Calculations on Mg2Zn3O5 (R3m) with MACE-MPA-0 (machine-learned potential) yield a ΔE_f of -2.04 eV per atom.
Calculations on TiCoGe (P-62m) (+3.6% biaxial strain in the (0001) plane) with BEEF-vdW (remark: doubtful: the cells may be in different spin or electronic states, so their differences needn't come from the stated change) yield a magnetic moment of 0.32 μ_B/atom.
Calculations on InPt2Sc3 (P4/mmm, No. 123) with DFT (PBEsol) (remark: without LO-TO splitting) yield a highest Γ-point phonon frequency of 279 cm-1.
With PET-OMat-S (machine-learned potential), we obtain for Ir2NbTiY (I-4m2, No. 119) a ΔE_f of -0.71 eV per atom.
Calculations on ordered FeNi2Mg0.5Hg0.5N (I4/mmm, No. 139) with DFT (PBEsol) yield an alloy formation enthalpy from the P4/mmm parent compounds FeNi2HgN and FeNi2MgN of 8.585 meV/atom, a ν (Hill average) of 0.313, a longitudinal wave velocity of the polycrystalline aggregate of 5.758 km s⁻¹, a S-wave velocity of the polycrystalline material of 3.002 km s⁻¹ and a Debye temperature from elastic constants of 449.5 K.
With PBEsol+SOC, we obtain for FeSr2BaO5 (Immm, No. 71) (remark: doubtful: the k-mesh, or the interpolation on it, may be too coarse) a highest spin moment of any atom of 2.368 Bohr magnetons.
With DFT (PBEsol), we obtain for Be2Si2P3Bi (C2) a mean atomic volume of 18.6 Å3/atom.
With r2SCAN meta-GGA, we obtain for Cu2Au (Cmcm) a theoretical E_gap of 0.00 eV.
Experiment gives Mg2GeO4 (spinel, Fd-3m) an optical gap of 5.1 eV (film, spectroscopic ellipsometry). Calculations on Mg2GeO4 (Fd-3m) with HSE06 hybrid DFT yield a theoretical E_g (direct) of 5.212 eV.
With DFT (PBEsol), we obtain for Nb2CSb (R-3m, No. 166) a Debye temperature from elastic constants of 328.9 K.
With r2SCAN+D3(BJ), we obtain for WRu4Al3 (I4/mmm) (-0.75% uniaxial strain along [100]) a mean atomic volume of 13.5 Å3/atom.
Calculations on YKFr2I6 (Fm-3m, No. 225) with r2SCAN meta-GGA (remark: without LO-TO splitting) yield a highest Γ-point phonon frequency of 166 cm-1.
Calculations on ZnLa2Si (Pmc21, No. 26) with r2SCAN meta-GGA yield a mean atomic volume of 26.7 Å3/atom.
With HSE06 hybrid DFT, we obtain for BaSrZnAs2 (Cmc21) a theoretical E_gap of 1.10 eV.
Calculations on L12 AgPd3 (-2.25% isotropic strain within the (001) plane) with r2SCAN meta-GGA (remark: doubtful) yield a ⟨v_F⟩ of 3.120 10⁵ m/s and a strain energy per atom of 8.437 meV/atom.
With PBEsol+SOC, we obtain for Hf2SnVSe8 (P3m1) a magnetic moment of 0.09 μ_B/atom.